| compound | space group | system | method | remark | result |
|---|---|---|---|---|---|
| a layer of atomic O on the Al/Ni-terminated NiAl(110) surface | - | 10.0 O atoms/nm² | rev-vdW-DF2 | this method missed its lab check on pure metals | mean adsorption energy per O atom (O taken from gaseous H2O minus H2, negative if exothermic) -1.10 eV |
| Al₂CoY | Cmcm | structure optimized with r2SCAN, axes chosen so that b > c > a | LAK | - | Sharvin conductance per unit area through the (001) plane 0.544 ×10¹⁵ S/m²; Sharvin conductance per unit area through the (100) plane 0.629 ×10¹⁵ S/m²; Sharvin conductance per unit area through the (010) plane 0.390 ×10¹⁵ S/m²; Sharvin conductance per unit area through the (110) plane 0.610 ×10¹⁵ S/m²; Sharvin conductance per unit area through the (101) plane 0.621 ×10¹⁵ S/m²; Sharvin conductance per unit area through the (011) plane 0.526 ×10¹⁵ S/m² |
| the gas-phase oxidative addition Pt(CH3)2 + SiH2Cl2 → PtH(SiHCl2)(CH3)2 | - | - | collision-limit rate theory on PW6B95-D3(BJ)//ωB97X-D3(BJ) | the same calculation in ωB97M-V missed its lab check on rates; no saddle was found, and the real rate may be far lower; a species has a lower, rearranged form; may be far slower at low pressure; the bond is only partly broken in the product | decadic logarithm of an upper limit on the reaction rate constant in cm³ per molecule per second at 100 °C in the high-pressure limit -9.6; decadic logarithm of an upper limit on the reaction rate constant in cm³ per molecule per second at 200 °C in the high-pressure limit -9.5; decadic logarithm of an upper limit on the reaction rate constant in cm³ per molecule per second at 300 °C in the high-pressure limit -9.5; decadic logarithm of an upper limit on the reaction rate constant in cm³ per molecule per second at 400 °C in the high-pressure limit -9.5 |
| a-Si₃N₄ with an areal density of 4.3 per nm² for NH₂ and 4.3 per nm² for NH | - | reaction C3H7Cl2Si* + H2O → C3H8Cl2OSi + H* at a full inhibitor layer of trichloro(propyl)silane (bound by Si(nPr)Cl3 + H* → SiC3H7Cl2* + HCl; 2.6 per nm²), 1.16 nm² periodic slab, gas held at 10 Pa | transition-state theory on rev-vdW-DF2//r²SCAN+rVV10 | r2SCAN+rVV10 missed its lab check on layers' densities and losses; a higher saddle may lie on the way; its edge-sharing tetrahedra may be unusually reactive; one patch of a glass that a learned potential made; the slab has a lower form | k_B T² d ln k/dT for the reaction from the adsorbed state at 250 °C 1.00 eV; common logarithm of the forward reaction rate coefficient (per second, from the adsorbed state) at 250 °C 1.5; common logarithm of the rate coefficient for the reverse process (per second) at 250 °C -1.1; log10 of the probability of reaction per gas-surface collision at 250 °C -11.6 |
| wurtzite aluminum nitride | - | interstitial Co (Coᵢ), ground-state configuration along the migration path | r2SCAN meta-GGA | not checked against measurements | trace of the relaxation volume tensor for q = +1, E_F at the VBM 8.5 Å3; trace of the relaxation volume tensor for q = +1, E_F at the CBM 15.3 Å3 |
| IGZO (InGaZnO₄) | P2/m | Ga antisite on the Zn site (Ga_Zn), Ga/Zn row ordering, q = +1 | r2SCAN meta-GGA | - | Bader effective charge of an individual Ga atom at a distance of 0.0 Å from the defect center 1.93 e; O Bader charge averaged over 4 atoms located 1.9 Å from the center of the defect -1.31 e; Bader effective charge of an individual O atom at a distance of 2.3 Å from the defect center -1.30 e; Bader effective charge of an individual Ga atom at a distance of 3.2 Å from the defect center 1.91 e; Ga Bader charge averaged over 5 atoms located 3.3 Å from the center of the defect 1.93 e; Zn Bader charge averaged over 3 atoms located 3.3 Å from the center of the defect 1.33 e |
| Ge–H cleavage of Ge(GeH₃)₂(OH)-H by HF₂⁻ (germanium cluster model, aqueous) | - | 3 additional explicit H₂O, etchant at 1 mol L⁻¹, associative reaction path | LC-ωPBE-D3(BJ)/SMD//B3LYP-D4 | this method missed its lab check; ωB97M-V's barriers for Ge and SiGe are far above those from measured etch rates | effective activation Gibbs energy at 25 °C (maximum rise above the lowest preceding minimum, reactants included) 125.6 kJ mol⁻¹; log10 k (Eyring, per bond, k in s⁻¹, 25 °C, 1 M etchant) -9.2 |
| free-standing (100) slab of polar orthorhombic (Pca21) HfO₂ with 6 cation layers | - | polarization axis c, lattice free to relax in plane, areas based on the as-cleaved geometry, adsorbate-free | HSE06 on r²SCAN+rVV10 geometries | not checked against measurements; the film left that phase as it relaxed, and what it became depends on the search; the k-mesh can miss a band edge | mean IE of the two faces 9.26 eV; EA (average of both surfaces) 3.41 eV; calculated band gap E_g (counting any surface states) 5.85 eV |
| amorphous Al₂O₃ with 7.2 OH per 100 Å² of surface | - | reaction O-H* + MoO2Br2 → O-MoO2Br* + HBr at a full inhibitor layer of aniline (bound by aniline + OH* → C6H6N* + H2O; 4.5 per nm²), A = 1.11 nm² per cell | optB88-vdW//r²SCAN+rVV10 | not checked against measurements; one patch of a glass that a learned potential made; the slab has a lower form; the top may be a constrained point on the way into the layer | E_TS relative to the separated reactants 1.26 eV; ΔE_TS, inhibited minus uninhibited surface, each at its best site 2.21 eV |
| α-quartz SiO₂(0001) slab at a geminal hydroxyl coverage of 9.7 OH/nm² | - | etch step (*O)2SiF2 + Cl2(g) → (*O)SiClF2 + *OCl (Cl2 breaking the Si-O back bond), simulation cell of 1.44 nm² | HSE06-D3(BJ)//r²SCAN+rVV10 with a ωB97M-V cluster correction | r2SCAN+rVV10 missed its lab check on barriers; a lower path may exist | E_a (from the adsorbed state) 3.37 eV; TS energy relative to isolated reactants 3.05 eV; overall forward barrier (maximum energy rise between any two states in reaction order) 3.37 eV |
| monoclinic (P21/c) Hf0.5Zr0.5O2 with La on 12.5% of the cation sites and compensating vacancies on 3.12% of the O sites | - | clamped to the polar phase's (111) plane at +2% biaxial strain, in its own lowest orientation, one quasi-random Hf14Zr14La4O62 cell | r²SCAN+rVV10 | - | Z*(La), mean 4.31 e; Z*(Hf), mean 5.16 e; Z*(Zr), mean 5.21 e; Z*(O), mean -2.62 e |
| the gas-phase reaction SiMe2(OMe)2 + H2O → SiMe(OH)(OMe)2 + CH4 | - | - | transition-state theory on ωB97M-V//PBE0-D3(BJ) | not checked against measurements; the barrier from the reactants' complex may be much higher | log10(k′/s⁻¹), with k′ the pseudo-first-order rate constant at 100 Pa co-reactant and 200 °C -17.7; log10(k′/s⁻¹), with k′ the pseudo-first-order rate constant at 100 Pa co-reactant and 300 °C -14.3; log10(k′/s⁻¹), with k′ the pseudo-first-order rate constant at 100 Pa co-reactant and 400 °C -11.9 |
| amorphous Ga-Zn oxide (Ga:Zn = 1:2) | - | Ga atom (neighbours O at 1.92, 1.93, 1.95 and 1.97 Å; H at 1.68 Å; nearest metal Zn at 2.96 Å; 1.68 Å from the defect) at an O vacancy holding one H (charge +1; as H on metal; the missing O was bonded to 1 Ga and 3 Zn; nearest metals Ga at 1.8 Å, Zn at 1.9 Å, Zn at 2.4 Å, Zn at 3.0 Å and Zn at 3.2 Å) | HSE06 on r²SCAN geometries | such values missed their lab check; a learned potential made the glass | ⁷¹Ga QCC (C_Q) 16.4 MHz; asymmetry η_Q of the quadrupole coupling tensor 0.68 |
| hydrogen-terminated Si₀.₅Ge₀.₅ (100)-(2×1) with singly capped dimer atoms, modified by adding 1.6 × 10¹⁴ cm⁻² of HCl | - | recoil ejection of GeH2 from the surface, kick along the outward normal to the group GeH2 as a whole, which has 1 Ge-Ge and 1 Ge-Si bonds to the surface and whose Ge lies 1.82 Å below the highest atom, 1.22 nm² cell at 0 K | r2SCAN meta-GGA | - | length of its Ge-Ge bond to the surface (before the kick) 2.43 Å; pre-recoil Ge–Si bond distance between the kicked species and the surface 2.39 Å; mean Ge-H bond length within the group (before the kick) 1.54 Å; group Bader charge q_Bader before recoil -0.07 e |
| gaseous MoSF⁻ | - | quintet, anion of: fluorosulfidomolybdenum | r²SCAN-D4//ωB97X-D3(BJ) | the singlet is spin-contaminated, so the true gap may differ much; a ground state's spin is unsure | quintet-to-singlet electronic energy change 0.54 eV |
| the reaction Al(dmap)(CH3)2* → Al(dmap)(CH3)* + CH3* on Al-terminated θ-CuAl2(001) | - | dmap: 1-dimethylamino-2-propoxide | r²SCAN+rVV10//rev-vdW-DF2 | this method puts whole depositions too far uphill | ΔE_rxn (species adsorbed separately) 0.01 eV |
| SiF4 adsorbed on Ir(111) | - | - | r²SCAN+rVV10//rev-vdW-DF2 | the same calculation in rev-vdW-DF2 missed its lab check | adsorption energy E_ads (negative = bound) -0.34 eV; formation energy taking HF(g), SiH₄(g) and H₂(g) as reference states -5.87 eV |
| SiH₂F₂* → SiH₂F* + F* on the Si-terminated CoSi₂(111) surface | - | - | optB88-vdW//rev-vdW-DF2 | not checked against measurements | ΔE_rxn (species adsorbed separately) -0.30 eV |
| the gas-phase reaction Al(N(CH3)2)2(CH3O) → AlH(N(CH3)2)(CH3O) + CH3NCH2 | - | - | PBE0-D3(BJ) | - | absolute value of the TS imaginary frequency 541 cm-1; length of the breaking C-H bond in the transition state 1.771 Å; length of the breaking Al-N bond in the transition state 1.964 Å; Al–H distance in the transition state, forming bond 1.717 Å |
| dissociation of adsorbed CH₃C(CH₃)CH₃ into adsorbed CH₃C(CH₂)CH₃ and H on Ru(101̄1) | - | - | optB88-vdW//rev-vdW-DF2 | not checked against measurements | ΔE_rxn (species adsorbed separately) -0.72 eV |
| 8-formula-unit SrHfO₃ perovskite supercell with 1 Ga substituted for Hf and 1 F for O | - | most stable configuration found, fully relaxed, P1 symmetry, pseudocubic a ≤ b ≤ c, clamped single-domain values at 0 K | DFT-LDA | the same calculation in r2SCAN+rVV10 missed its lab check | ⟨ε_s⟩ 26.0; ε_a(0) 24.9; b-axis static dielectric constant 24.7; static ε_r along c 28.5 |
| gaseous W(OMe)4 | - | name: tetramethoxotungsten | binary-encounter-Bethe (BEB) theory on Hartree-Fock orbitals with an ωB97M-V threshold | not checked against measurements; its ionization threshold is unsure; Hartree-Fock's electronic state may differ from DFT's | peak value of the total electron ionisation cross-section Q_ion 22.0 Å²; position of the maximum in the electron ionisation cross-section 83 eV |
| gas-phase NH₃⁺ formation via e⁻ + AlCl₂(NH₃) → AlCl₂ + NH₃⁺ + 2e⁻ | - | - | CCSD(T)//ωB97X-D3(BJ) | not checked against measurements | 0 K thermochemical threshold energy 11.32 eV |
| ordered Hf₀.₅Zr₀.₅O₂ | Pc | La at the Hf position (La_Hf), polar orthorhombic phase, Hf and Zr in alternate (001) planes, charge +1, spin 1, about C1 symmetry, nucleus: Zr with 7 O at 2.03 to 2.28 Å, 7.62 Å from the atom with the most spin | HSE06 hybrid DFT | a lower, rearranged state exists; the defect's images may have set the spin's place | atomic f spin population ρ_f (PAW sphere) 0.001 electrons |